{"compound": "Co2Fe3", "space_group": "I4/mmm, tetragonal", "system": "(001) facet, 21.1 Å film", "method": "PBEsol", "electron work function [eV]": 4.07}
{"compound": "Al2CuIr", "space_group": "Cmme, orthorhombic", "system": "(110) facet, 10.8 Å film", "method": "r2SCAN+SOC", "electron work function [eV]": 4.79}
{"compound": "WMoSi4", "system": "(100) film, about 9 Å thick ({110} on the underlying tetragonal axes), with V for the outermost Mo", "method": "r2SCAN", "remark": "doubtful", "electron work function [eV]": 4.17}
{"compound": "PdTeSe", "space_group": "C2/m", "system": "(001) surface, 5.8 Å film", "method": "PBE", "electron work function [eV]": 4.65}
{"compound": "Hf2VRh", "space_group": "P4/mmm", "system": "(110) surface, 9.1 Å film", "method": "PBEsol", "electron work function [eV]": 4.13}
{"compound": "ZrSeS2", "system": "Ta substituting for Zr (next to 4 S and 4 Se) in a sheet, 1 in 8", "method": "LAK", "remark": "doubtful", "electron work function [eV]": 4.90}
{"compound": "Nb2AsP", "space_group": "Imm2", "system": "(100) surface, 5.0 Å film", "method": "optB88-vdW", "electron work function [eV]": 4.83}
{"compound": "RuCuAl4", "space_group": "P4/nmm", "system": "(100) surface, 6.2 Å film", "method": "WC", "electron work function [eV]": 4.21}